Simulation summary

formula  symmetry  case  functional  remark  result
bixbyite Y2O3 exposing an adsorbate-free (111) plane  -  C atom (in C5HF6O2; bonded to O and 2 C; one of 2 alike) of reacted hexafluoroacetylacetone (enol) (split into C5HF6O2 (on Y) and H (on O)), coverage 0.52 per nm²  r2SCAN+rVV10  other products may be lower  C–O bond length 1.25 Å; shortest C–C bond length 1.40 Å; largest bond length d(C–C) 1.54 Å; vertical offset Δz from the highest non-H atom of the pre-adsorption surface 1.7 Å
HfO2  Pca21, orthorhombic  defect pair of yttrium on the hafnium site and carbon on the oxygen site (Y_{Hf}–C_{O}), charge -1, at a 4-fold site of O, C1 symmetry  r²SCAN  -  d(C–O) at the defect 1.605 Å; net μ_spin 0 μ_B